DFT results

## Au(001)/Sr-terminated SrMoO3(001) interface
r2SCAN+rVV10 results
work of interfacial separation per unit area: 1.46 J m-2
min(W_sep, 2γ_metal): 1.46 J m-2
Young contact angle θY: 87 deg
interfacial spacing d: 2.74 angstrom

## Cu(001)/baddeleyite-type ZrO2(−111) interface
r2SCAN+rVV10 results
remark: this method failed a lab check: a work of adhesion's change between two substrates
work of interfacial separation per unit area: 1.06 J m-2
min(W_sep, 2γ_metal): 1.06 J m-2
Young contact angle θY: 118 deg
observed: Cu on ZrO2: work of adhesion = 0.65 J/m² (liquid metal)

## cubic CdS(100)/orthorhombic BaGeO3(001) interface
r2SCAN+rVV10 results
interface separation energy: 0.71 J m-2
shortest nearest-neighbour distance across the interface: 2.21 angstrom
interfacial dipole energy: 1.31 eV

## chalcopyrite AgInTe2(001)/monoclinic Y2SiO5(10-1) interface
r2SCAN+rVV10 results
interface separation energy: 0.63 J m-2
shortest nearest-neighbour distance across the interface: 2.06 angstrom
interfacial dipole energy: 0.33 eV

## I-42d CuGaS2(101) on I-42d CuAlS2(101), fit 3
r2SCAN+rVV10 results
interface separation work (W_sep): 0.62 J m-2
smallest atom-to-atom distance between the two slabs: 2.17 angstrom
dipole at the interface: -0.03 eV

## tetragonal FePt(001)/monoclinic Ni3Sn4(001) interface
r2SCAN+rVV10 results
interface separation energy: 3.73 J m-2
shortest nearest-neighbour distance across the interface: 2.53 angstrom
contact potential difference: -0.15 eV

## tetragonal Zr5Te4(110)/trigonal Ta2C(01-11) interface
r2SCAN+rVV10 results
interface separation energy: 1.84 J m-2
shortest nearest-neighbour distance across the interface: 2.37 angstrom
contact potential difference: -0.95 eV

## delafossite PtCoO2(0001)/orthorhombic SrCaSn(001) interface
r2SCAN+rVV10 results
remark: this method failed a lab check: work of separation
interface separation energy: 4.15 J m-2